First-principles data

Formula; Symmetry; Functional; Remark; E_mix (ref. LiNbO3 and LiTaO3, both R-3c) [meV/atom]
Li2TaNbO6; R-3; PBE; doubtful: the cell and its end members may not have kept one structure; -1.459